Calculated properties

We ran PBE0-D3(BJ)//ωB97X-D3(BJ) on the gas-phase dissociative electron attachment e⁻ + Ta(SiH3)F4 → Ta(SiH3)F3⁻ + F (remark: not checked against measurements) and found that its thermochemical onset at 0 K is 4.54 eV.

We ran B2GP-PLYP-D3(BJ)//ωB97X-D3(BJ) on the gas-phase dissociative electron attachment e⁻ + EtNH2 → NHEt⁻ + H (parent molecule: ethylamine) (remark: not checked against measurements) and found that its thermochemical onset at 0 K is 3.61 eV.

When substitutional nitrogen adjacent to an interstitial oxygen atom (N_Ge–O_i) in Ge-I (at the measured lattice, charge -1, atom: Ge with 1 O at 1.77 Å, 1 N at 1.90 Å and 2 Ge at 2.44 to 2.53 Å, 1.8 Å from the defect) is calculated with r²SCAN ΔSCF (remark: such values missed their lab check; one k-point can split like atoms by about 0.3 eV), the Ge 2p BE shift due to initial-state effects, relative to the perfect lattice is 0.04 eV and the core-hole screening component of the germanium 2p XPS chemical shift vs. the defect-free crystal is 0.43 eV.

We ran HISS on interstitial H near the a-SiO2/a-InGaZnO4 interface (model 2) (3.1 Å from interface 1 in a-InGaZnO4, bonded to 1 O for q = +1 and to 1 Zn for q = -1) (remark: one site in one model; shallow levels aren't counted) and found that its thermodynamically stable charge state for all Fermi levels in the gap of amorphous InGaZnO4 is 1 e.

We ran one-shot HSE06 on r²SCAN+rVV10 orbitals and geometries on a freestanding (111)-oriented ZrO2 thin film 5 cation layers thick, cut from the ferroelectric orthorhombic Pca2_1 phase (bulk P along [001], NH-substituted surfaces (4 O replaced per 46 Å² on each)) (remark: not checked against measurements; sensitive to the arrangement of H) and found that its ionisation energy minus that of the adsorbate-free film (taken from the bulk valence band edge, mean of both sides) is -1.96 eV.

We ran HSE06 on Bi on Al's site in wurtzite AlN (P63mc) (remark: spin-orbit coupling matters here, and is left out; a charge may not be stable; the host's gap may be too narrow) and found that its (1-/0) charge transition level above the VBM is 4.80 eV, its (1-/0) charge transition level below the CBM is 0.80 eV, its (2-/1-) charge transition level above the VBM is 4.93 eV and its (2-/1-) charge transition level below the CBM is 0.67 eV.

When substitutional Si on the In sublattice at an anti-phase boundary on (110) in InP (F-43m, No. 216) (after a lateral shift from the ideal structure, charge state +1) is calculated with PBEsol on r²SCAN geometries (remark: not checked against measurements; the reference site may not be converged), the segregation energy at the site closest to the fault plane (negative = bound) is -0.076 eV.

We ran r2SCAN on an O atom (bonded to 4 Zn; 2.91 Å from the defect) at an O vacancy holding two H (charge +2; as one H on metal and a hydroxyl; the missing O was bonded to 4 Zn; nearest metals Zn at 2.1 Å, Zn at 2.2 Å, Zn at 2.3 Å, Zn at 2.8 Å and Zn at 3.7 Å) in amorphous ternary oxide containing gallium and zinc in a mole ratio of 1 to 5 (remark: not checked against measurements; a learned potential made the glass; without the cell's charged background, about 0.2 eV higher per unit of positive charge; with the core hole its sign may differ) and found that its ΔEB(O 1s, initial state) with respect to the pristine-film O average is -0.05 eV and its ΔEB(O 1s, initial state) with respect to the same site in the defect-free cell is 0.21 eV.

When scission of surface-bound CH3CCN(CH3)CH3 into surface-bound N(CH3)2 and CH3CC on the Al/Ni termination of NiAl(110) is calculated with RPBE//rev-vdW-DF2, the forward activation barrier from the adsorbed reactant is 0.49 eV and the transition-state energy referenced to the vapor-phase reactant is -0.27 eV.

When the EI fragmentation MoCl(CO)3 + e⁻ → [CO]⁺ + MoCl(CO)2 + 2e⁻ (gas phase) is calculated with ωB97M-V//ωB97X-D3(BJ) (remark: not checked against measurements; a ground state's spin is unsure), the thermochemical onset at 0 K is 15.89 eV.

We ran r²SCAN+rVV10 on the P21/c monoclinic phase of ZrO2 with Ce dopants occupying 12.5% of cation sites (in-plane lattice fixed to the polar phase's (001) plane at +2% biaxial strain, most stable orientation of this phase, one Zr28Ce4O64 special quasirandom structure) (remark: not checked against measurements) and found that its minimum pseudocubic lattice parameter is 5.203 Å, its intermediate pseudocubic lattice parameter is 5.215 Å and its length of the longest pseudocubic cell edge is 5.413 Å.

When gaseous InH2Cl⁺ (doublet, cation of: chlorodihydridoindium) is calculated with ωB97X-D3(BJ), the highest Hirshfeld spin population among the hydrogen atoms is 0.77 and the Hirshfeld Nα − Nβ for the Cl atom is 0.05.

We ran r2SCAN on Pca2₁ HfO2 with 18.8% Yb on cation sites, compensated by vacancies on 4.69% of O sites (unstressed, disorder represented by a single Hf26Yb6O61 quasirandom cell) (remark: not checked against measurements; the polar phase is strongly distorted; a more distorted form of the stress-free polar phase is lower) and found that its bulk modulus (Voigt–Reuss–Hill average) is 207 GPa and its arithmetic mean of the Voigt and Reuss shear moduli is 88 GPa.

When W(CO)6 adsorbed on bare MgO(100) (coverage 0.71 per nm², intact) is calculated with HSE06-D3//r²SCAN+rVV10 (remark: not checked against measurements), the E_ads (negative for stable adsorption) is -0.89 eV.

When the reaction IrF(NH2)(g) + e⁻ → IrF⁻(g) + NH2(g) is calculated with ωB97M-V//ωB97X-D3(BJ) (remark: not checked against measurements; a ground state's spin is unsure), the thermochemical onset at 0 K is 2.01 eV.

We ran r²SCAN-D4/SMD//B3LYP-D4 on the aqueous reaction of HF with Si(NH2)(OH)2–N(SiH3)2 (a molecular model of silicon nitride) to cleave the Si–N linkage (microsolvated by 3 extra waters, 1 mol/L etchant, associative route, not the most favorable path found) (remark: this method missed its lab check; ωB97M-V's Si-N barriers are far below those from measured etch rates) and found that its Gibbs free energy of activation ΔG‡ at 25 °C for the greatest climb from the reactants or any previously reached minimum is 65.2 kJ/mol.